Relaxed structures from a DFT study of interstitial Ar at the perfect screw dislocation in Si (Fd-3m)

They can include metastable forms and reference structures, such as a clean host or a free molecule. Learned potentials proposed many of the starting structures, and made any amorphous part.

The defect in the dipole's cell (ArSi576, charge +2), relaxed in r2SCAN:
577
Lattice="20.3435 -18.8596 1.9249 19.8426 18.8596 -1.9245 0 0 15.3992" pbc="T T T"
Si 28.885 9.817 -0.908
Si 13.28 8.965 -0.711
Si 26.643 9.093 -0.71
Si 13.271 6.609 -0.637
Si 15.506 9.752 -0.562
Si 24.41 13.015 -0.569
Si 17.756 5.868 -0.469
Si 24.425 5.93 -0.517
Si 19.973 6.675 -0.451
Si 19.97 9.034 -0.503
Si 22.189 9.842 -0.533
Si 15.512 12.108 -0.538
Si 22.19 12.202 -0.491
Si 17.728 12.917 -0.472
Si 17.719 15.274 -0.352
Si 17.78 3.513 -0.321
Si 19.925 16.095 -0.313
Si 13.563 -0.456 0.049
Si 15.726 0.358 -0.029
Si 19.872 18.446 -0.04
Si 5.608 0.444 0.08
Si 28.567 0.574 0.167
Si 24.629 -3.517 0.372
Si 13.5 -2.815 0.367
Si 5.486 2.789 0.361
Si 26.843 -2.706 0.484
Si 33.852 -0.645 0.535
Si 34.439 3.399 0.454
Si 7.716 3.516 0.607
Si 11.303 -6.022 0.739
Si 11.315 -3.702 0.654
Si 7.708 5.891 0.699
Si 29.151 -6.68 0.798
Si 31.751 0.288 0.791
Si 32.169 2.649 0.834
Si 30.004 6.66 0.939
Si 9.922 6.662 1.04
Si 9.925 9.027 0.951
Si 30.014 9.023 0.971
Si 9.051 -6.683 1.068
Si 31.392 -5.978 1.095
Si 31.415 -3.64 1.105
Si 27.74 6.021 1.208
Si 12.159 9.779 1.171
Si 33.651 -2.876 1.26
Si 12.195 2.677 1.345
Si 27.719 3.706 1.283
Si 14.401 5.842 1.333
Si 25.54 9.857 1.261
Si 25.543 12.22 1.308
Si 14.357 12.986 1.331
Si 6.766 -2.658 1.384
Si 16.625 6.633 1.432
Si 23.316 6.705 1.419
Si 16.625 8.989 1.374
Si 23.315 9.064 1.376
Si 18.843 9.798 1.419
Si 4.549 -3.482 1.499
Si 25.546 2.787 1.543
Si 14.414 3.483 1.487
Si 21.099 5.898 1.48
Si 18.841 12.156 1.452
Si 21.057 12.964 1.453
Si 10.281 -0.549 1.605
Si 35.857 0.323 1.596
Si 18.907 2.726 1.634
Si 21.116 3.539 1.621
Si 21.035 15.32 1.59
Si 25.462 0.423 1.848
Si 23.304 -0.388 1.922
Si 2.212 0.414 1.91
Si 12.399 0.353 1.883
Si 18.977 0.374 1.906
Si 16.772 -0.438 1.954
Si 6.682 -0.334 2.03
Si 19.179 -16.136 2.188
Si 21.381 -15.306 2.205
Si 21.278 -3.55 2.202
Si 16.828 -2.793 2.19
Si 23.488 -2.731 2.244
Si 21.35 -12.95 2.347
Si 19.083 -6.715 2.345
Si 21.302 -5.907 2.348
Si 14.616 -3.596 2.297
Si 35.669 2.665 2.263
Si 4.361 3.578 2.288
Si 16.849 -12.257 2.403
Si 23.567 -12.144 2.413
Si 16.859 -9.889 2.446
Si 23.57 -9.785 2.441
Si 19.084 -9.077 2.394
Si 14.627 -5.954 2.436
Si 14.617 -13.076 2.515
Si 25.803 -6.616 2.493
Si 28.065 -3.463 2.505
Si 10.153 -2.771 2.519
Si 25.79 -8.974 2.568
Si 28.677 0.593 2.613
Si 12.406 -9.099 2.658
Si 12.412 -6.749 2.651
Si 28.041 -5.838 2.66
Si 8.809 2.873 2.652
Si 31.09 3.541 2.808
Si 31.123 5.889 2.834
Si 30.709 -0.428 2.898
Si 8.713 0.567 2.933
Si 28.888 9.832 2.943
Si 30.327 -2.764 2.963
Si 11.053 5.856 3.03
Si 32.503 -6.723 3.07
Si 7.933 -5.863 3.053
Si 28.851 2.866 3.126
Si 13.272 9.007 3.138
Si 7.947 -3.494 3.162
Ar 33.655 0.51 3.231
Si 11.054 3.488 3.178
Si 13.276 6.642 3.215
Si 26.654 6.72 3.196
Si 26.656 9.078 3.167
Si 34.682 -3.479 3.342
Si 24.434 5.928 3.341
Si 19.97 9.026 3.339
Si 15.492 9.806 3.26
Si 22.19 9.833 3.311
Si 15.479 12.177 3.27
Si 24.41 13.002 3.265
Si 17.754 5.854 3.373
Si 19.971 6.667 3.392
Si 22.191 12.193 3.351
Si 17.709 12.948 3.37
Si 36.921 -2.775 3.491
Si 3.398 -2.716 3.475
Si 15.555 2.692 3.466
Si 17.772 3.498 3.521
Si 24.448 3.57 3.472
Si 17.683 15.307 3.493
Si 19.898 16.109 3.536
Si 22.239 2.76 3.566
Si 36.798 -0.426 3.679
Si 26.77 -0.347 3.706
Si 3.252 -0.376 3.823
Si 15.596 0.349 3.829
Si 22.278 0.408 3.841
Si 39.027 0.378 3.808
Si 19.806 18.46 3.803
Si 13.373 -0.463 3.93
Si 20.093 -0.412 3.859
Si 5.412 0.441 3.899
Si 22.495 -16.094 4.11
Si 18.03 -15.358 4.146
Si 17.952 -3.579 4.127
Si 20.163 -2.766 4.102
Si 24.66 -3.486 4.219
Si 13.487 -2.808 4.215
Si 5.472 2.8 4.213
Si 17.995 -13.001 4.302
Si 24.689 -12.925 4.339
Si 20.218 -12.188 4.28
Si 20.218 -9.828 4.319
Si 15.752 -6.737 4.347
Si 22.445 -6.659 4.294
Si 17.97 -5.936 4.265
Si 26.889 -2.666 4.32
Si 34.426 3.425 4.327
Si 15.749 -9.097 4.388
Si 22.442 -9.02 4.353
Si 24.669 -5.847 4.381
Si 13.518 -12.253 4.491
Si 26.91 -12.137 4.503
Si 13.531 -9.897 4.538
Si 26.915 -9.779 4.509
Si 11.256 -3.529 4.465
Si 7.655 3.692 4.493
Si 11.264 -5.903 4.573
Si 7.668 6.013 4.563
Si 29.142 -9.016 4.744
Si 29.149 -6.651 4.656
Si 32.086 2.754 4.76
Si 30.001 6.688 4.806
Si 9.926 9.043 4.797
Si 30.005 9.042 4.826
Si 9.047 -6.665 4.922
Si 9.918 6.682 4.882
Si 31.379 -5.916 4.954
Si 31.388 -3.564 4.984
Si 31.492 0.429 5.009
Si 12.148 9.816 5.026
Si 27.791 5.886 5.081
Si 25.528 9.877 5.104
Si 6.777 -2.693 5.199
Si 12.205 2.647 5.219
Si 27.795 3.506 5.186
Si 14.4 5.831 5.172
Si 16.622 8.997 5.19
Si 23.313 9.063 5.222
Si 25.532 12.23 5.156
Si 14.375 12.936 5.206
Si 4.557 -3.5 5.33
Si 33.574 -2.736 5.333
Si 14.422 3.467 5.337
Si 21.094 5.899 5.325
Si 16.623 6.636 5.264
Si 23.31 6.703 5.266
Si 18.844 9.801 5.255
Si 18.843 12.161 5.281
Si 21.064 12.969 5.289
Si 25.568 2.787 5.406
Si 21.047 15.328 5.418
Si 8.693 0.536 5.45
Si 18.903 2.724 5.476
Si 21.112 3.542 5.464
Si 6.579 -0.369 5.728
Si 18.96 0.372 5.73
Si 25.703 0.443 5.664
Si 35.697 0.355 5.732
Si 16.772 -0.442 5.754
Si 23.474 -0.376 5.759
Si 2.178 0.416 5.79
Si 12.292 0.322 5.875
Si 19.151 -16.133 6.039
Si 16.822 -2.794 6.027
Si 33.481 -0.426 6.009
Si 21.365 -15.319 6.054
Si 14.612 -3.6 6.14
Si 21.301 -3.535 6.054
Si 23.522 -2.721 6.098
Si 4.351 3.576 6.141
Si 21.348 -12.96 6.192
Si 19.089 -9.068 6.245
Si 19.092 -6.705 6.197
Si 21.314 -5.895 6.199
Si 35.642 2.693 6.158
Si 16.852 -12.249 6.255
Si 23.569 -12.151 6.261
Si 16.864 -9.88 6.297
Si 23.57 -9.791 6.289
Si 25.802 -6.63 6.345
Si 14.629 -5.955 6.275
Si 14.617 -13.059 6.377
Si 25.798 -8.997 6.414
Si 28.034 -3.448 6.38
Si 8.817 2.759 6.358
Si 12.401 -9.09 6.482
Si 12.404 -6.733 6.453
Si 28.028 -5.827 6.521
Si 10.165 -2.884 6.509
Si 31.055 3.623 6.717
Si 31.109 5.955 6.714
Si 10.262 -0.577 6.783
Si 28.883 9.829 6.801
Si 32.487 -6.674 6.94
Si 7.919 -5.861 6.91
Si 30.277 -2.759 6.871
Si 11.035 5.848 6.867
Si 7.919 -3.496 7.036
Si 30.49 -0.417 7.01
Si 11.023 3.48 6.997
Si 13.268 6.619 7.049
Si 26.643 6.734 6.996
Si 13.274 8.979 6.965
Si 26.648 9.083 6.989
Si 15.506 9.75 7.102
Si 15.516 12.101 7.107
Si 24.415 13.014 7.118
Si 34.702 -3.562 7.248
Si 28.864 2.808 7.183
Si 17.759 5.865 7.21
Si 24.43 5.927 7.185
Si 19.974 6.674 7.237
Si 19.974 9.031 7.18
Si 22.193 9.84 7.155
Si 22.195 12.201 7.193
Si 17.728 12.921 7.212
Si 3.419 -2.717 7.306
Si 15.571 2.698 7.318
Si 24.441 3.57 7.322
Si 17.722 15.279 7.33
Si 36.917 -2.779 7.367
Si 22.231 2.763 7.406
Si 17.781 3.51 7.365
Si 19.929 16.097 7.373
Si 36.826 -0.43 7.625
Si 22.29 0.407 7.633
Si 19.868 18.452 7.609
Si 13.562 -0.457 7.743
Si 3.376 -0.372 7.656
Si 20.082 -0.408 7.679
Si 26.683 -0.356 7.722
Si 15.723 0.356 7.664
Si 39.03 0.382 7.681
Si 5.6 0.444 7.767
Si 20.159 -2.76 7.944
Si 22.482 -16.091 7.966
Si 18.015 -15.354 7.999
Si 17.946 -3.568 7.971
Si 32.464 0.331 8.033
Si 18.001 -12.997 8.149
Si 20.22 -12.188 8.124
Si 22.443 -6.663 8.145
Si 17.967 -5.926 8.113
Si 24.655 -3.497 8.084
Si 13.5 -2.816 8.065
Si 28.758 0.605 8.139
Si 5.482 2.787 8.056
Si 24.686 -12.926 8.196
Si 20.221 -9.829 8.166
Si 15.751 -9.085 8.239
Si 22.442 -9.022 8.2
Si 15.748 -6.727 8.197
Si 24.665 -5.857 8.233
Si 26.876 -2.683 8.225
Si 34.516 3.484 8.16
Si 7.712 3.513 8.303
Si 13.517 -12.22 8.352
Si 26.901 -12.121 8.399
Si 13.523 -9.858 8.387
Si 26.91 -9.769 8.385
Si 11.304 -6.021 8.439
Si 11.315 -3.702 8.352
Si 32.299 2.692 8.419
Si 7.704 5.887 8.395
Si 29.152 -6.649 8.51
Si 29.144 -9.018 8.598
Si 9.922 9.016 8.644
Si 9.919 6.652 8.735
Si 29.994 6.72 8.683
Si 30.009 9.067 8.698
Si 9.049 -6.674 8.771
Si 31.364 -5.865 8.841
Si 31.36 -3.479 8.925
Si 27.738 6.042 8.929
Si 12.156 9.761 8.856
Si 12.196 2.675 9.039
Si 27.713 3.727 9.028
Si 14.402 5.837 9.015
Si 16.635 8.969 9.039
Si 25.536 9.862 8.953
Si 25.54 12.225 9.002
Si 14.412 12.837 9.029
Si 6.773 -2.663 9.073
Si 16.629 6.619 9.112
Si 23.311 6.709 9.113
Si 23.311 9.068 9.071
Si 18.85 9.786 9.103
Si 18.856 12.141 9.126
Si 21.068 12.957 9.137
Si 4.555 -3.483 9.182
Si 33.606 -2.792 9.215
Si 14.415 3.479 9.177
Si 21.093 5.902 9.174
Si 10.287 -0.551 9.302
Si 18.901 2.732 9.327
Si 25.544 2.803 9.265
Si 21.11 3.543 9.312
Si 21.056 15.312 9.267
Si 16.767 -0.436 9.646
Si 23.334 -0.379 9.618
Si 2.209 0.417 9.576
Si 12.402 0.352 9.58
Si 18.969 0.378 9.591
Si 25.5 0.439 9.553
Si 35.758 0.36 9.627
Si 6.693 -0.336 9.709
Si 19.144 -16.127 9.893
Si 21.356 -15.311 9.906
Si 21.281 -3.541 9.902
Si 16.828 -2.791 9.885
Si 23.49 -2.723 9.945
Si 33.585 -0.489 9.866
Si 21.341 -12.954 10.043
Si 19.09 -6.703 10.044
Si 21.308 -5.897 10.047
Si 14.616 -3.592 9.995
Si 35.657 2.7 10.02
Si 4.355 3.574 9.983
Si 16.881 -12.223 10.104
Si 23.56 -12.148 10.11
Si 16.876 -9.863 10.147
Si 23.565 -9.789 10.139
Si 19.097 -9.061 10.093
Si 14.631 -5.949 10.134
Si 14.658 -13.017 10.222
Si 25.796 -6.621 10.2
Si 10.153 -2.771 10.219
Si 25.785 -8.979 10.269
Si 28.053 -3.48 10.262
Si 8.81 2.87 10.348
Si 12.411 -9.087 10.364
Si 12.414 -6.74 10.353
Si 28.033 -5.852 10.38
Si 31.158 3.477 10.453
Si 31.15 5.849 10.512
Si 8.717 0.565 10.625
Si 28.789 0.608 10.62
Si 11.053 5.844 10.726
Si 28.882 9.849 10.664
Si 32.512 -6.746 10.756
Si 7.932 -5.859 10.757
Si 13.283 8.971 10.819
Si 7.945 -3.491 10.862
Si 30.262 -2.739 10.896
Si 28.88 2.913 10.866
Si 11.055 3.48 10.875
Si 13.279 6.616 10.905
Si 26.632 6.754 10.895
Si 26.644 9.104 10.869
Si 34.779 -3.689 11.045
Si 24.419 5.942 11.043
Si 19.967 9.027 11.037
Si 15.522 9.717 10.952
Si 22.186 9.835 11.009
Si 15.545 12.053 10.951
Si 22.188 12.194 11.049
Si 24.407 13.004 10.963
Si 17.749 5.862 11.071
Si 19.967 6.669 11.089
Si 17.746 12.899 11.058
Si 36.965 -2.812 11.197
Si 3.415 -2.72 11.159
Si 15.552 2.696 11.163
Si 17.768 3.504 11.218
Si 24.422 3.585 11.173
Si 17.751 15.253 11.171
Si 19.95 16.09 11.224
Si 22.218 2.769 11.262
Si 36.987 -0.451 11.422
Si 26.75 -0.337 11.439
Si 3.275 -0.378 11.483
Si 20.072 -0.409 11.543
Si 15.596 0.352 11.526
Si 22.25 0.415 11.513
Si 39.163 0.379 11.511
Si 19.944 18.444 11.478
Si 13.373 -0.461 11.629
Si 5.429 0.438 11.575
Si 22.489 -16.095 11.803
Si 17.945 -3.576 11.825
Si 20.154 -2.762 11.797
Si 18.029 -15.351 11.864
Si 24.635 -3.487 11.927
Si 13.487 -2.806 11.914
Si 30.387 -0.533 11.917
Si 32.558 0.295 11.918
Si 5.474 2.795 11.905
Si 18.006 -12.994 12.007
Si 24.682 -12.932 12.036
Si 20.225 -12.185 11.982
Si 20.22 -9.826 12.019
Si 15.753 -6.733 12.047
Si 22.439 -6.66 11.995
Si 17.97 -5.933 11.964
Si 26.853 -2.668 12.041
Si 34.514 3.471 12.019
Si 15.755 -9.092 12.09
Si 22.442 -9.021 12.053
Si 24.66 -5.851 12.084
Si 13.536 -12.244 12.196
Si 26.904 -12.15 12.201
Si 13.535 -9.89 12.242
Si 26.907 -9.795 12.207
Si 11.255 -3.525 12.167
Si 7.655 3.685 12.189
Si 11.263 -5.899 12.276
Si 32.306 2.646 12.296
Si 7.664 6.002 12.261
Si 29.138 -9.049 12.444
Si 29.151 -6.692 12.36
Si 30.012 6.645 12.489
Si 9.926 9.013 12.497
Si 30.014 9.013 12.523
Si 9.044 -6.651 12.635
Si 9.915 6.659 12.582
Si 31.403 -6.027 12.671
Si 31.44 -3.704 12.732
Si 12.164 9.733 12.723
Si 27.771 5.929 12.771
Si 25.517 9.889 12.809
Si 6.776 -2.692 12.901
Si 12.205 2.646 12.921
Si 27.76 3.572 12.862
Si 14.401 5.829 12.878
Si 16.627 8.985 12.918
Si 23.303 9.071 12.927
Si 25.524 12.24 12.862
Si 14.439 12.764 12.873
Si 4.556 -3.499 13.03
Si 33.695 -2.986 12.973
Si 14.423 3.465 13.04
Si 21.084 5.905 13.028
Si 16.626 6.627 12.98
Si 23.299 6.712 12.97
Si 18.848 9.791 12.964
Si 18.851 12.149 12.995
Si 21.068 12.963 12.998
Si 8.69 0.533 13.147
Si 25.545 2.793 13.093
Si 21.056 15.321 13.133
Si 18.892 2.731 13.178
Si 21.098 3.548 13.166
Si 25.596 0.44 13.331
Si 6.572 -0.368 13.425
Si 23.396 -0.379 13.437
Si 35.945 0.318 13.378
Si 18.953 0.377 13.426
Si 16.767 -0.44 13.454
Si 2.273 0.416 13.473
Si 33.884 -0.729 13.558
Si 12.293 0.322 13.577
Si 19.167 -16.137 13.746
Si 16.819 -2.792 13.728
Si 21.375 -15.318 13.757
Si 14.61 -3.6 13.841
Si 21.279 -3.538 13.753
Si 23.489 -2.722 13.796
Si 4.365 3.577 13.839
Si 21.351 -12.962 13.896
Si 19.095 -9.062 13.947
Si 19.089 -6.703 13.898
Si 21.307 -5.896 13.899
Si 35.653 2.64 13.86
Si 16.878 -12.227 13.959
Si 23.569 -12.158 13.962
Si 16.874 -9.867 14.001
Si 23.563 -9.801 13.989
Si 25.785 -6.657 14.042
Si 14.627 -5.956 13.976
Si 14.656 -13.029 14.082
Si 25.789 -9.018 14.113
Si 28.009 -3.512 14.058
Si 8.816 2.756 14.058
Si 12.401 -9.093 14.184
Si 12.403 -6.735 14.154
Si 28.011 -5.877 14.215
Si 10.162 -2.882 14.212
Si 31.105 3.43 14.328
Si 30.273 -0.559 14.438
Si 31.125 5.816 14.36
Si 10.261 -0.576 14.484
Si 32.531 -6.789 14.625
Si 7.913 -5.851 14.619
Si 30.256 -2.889 14.564
Si 11.036 5.845 14.574
Si 7.914 -3.488 14.744
Si 11.022 3.477 14.701
Si 26.633 6.749 14.696
Si 28.839 2.799 14.785
Si 34.817 -3.788 14.872
Si 36.984 -2.848 15.027
Si 3.426 -2.72 15.015
Si 15.57 2.701 15.026
Si 24.429 3.572 15.016
Si 22.22 2.764 15.104
Si 37.107 -0.488 15.208
Si 22.262 0.408 15.335
Si 39.224 0.382 15.347
Si 3.39 -0.377 15.378
Si 20.063 -0.411 15.381
Si 26.511 -0.404 15.354
Si 20.149 -2.763 15.647
Si 22.503 -16.092 15.663
Si 18.02 -15.373 15.713
Si 17.938 -3.573 15.674
Si 20.219 -12.196 15.83
Si 22.432 -6.674 15.844
Si 17.96 -5.933 15.814
Si 18 -13.012 15.857
Si 24.69 -12.928 15.897
Si 20.216 -9.838 15.868
Si 15.743 -9.097 15.94
Si 22.437 -9.031 15.901
Si 15.741 -6.736 15.899
Si 24.652 -5.872 15.928
Si 13.507 -12.248 16.042
Si 26.903 -12.129 16.1
Si 13.514 -9.879 16.087
Si 26.907 -9.78 16.084
Si 29.142 -9.04 16.295
